crystal  symmetry  method  intraband plasma frequency [eV]  root-mean-square Fermi velocity [×10⁵ m/s]  λ × ρ0 [×10⁻¹⁶ Ω m²]  plasma frequency along the direction where it is lowest [eV]  ħω_p (max) [eV]  ρλ along the most favorable axis [×10⁻¹⁶ Ω m²]
Cr3SnN  P-4m2  r2SCAN  1.82  1.85  30.2  1.38  2.01  26.3
Ca₂Ni₃AuGe₄  P-4m2, no. 115  r2SCAN  4.78  5.68  12.7  3.14  5.41  9.82